Calculated properties

| Compound | Symmetry | System | Functional | Remark | E_form [eV/atom] |
|---|---|---|---|---|---|
| zirconium(IV) telluride | P-3m1, trigonal | 2D form, 1 layer | DFT-LDA | doubtful: it includes the strain energy of another functional's geometry | -0.86 |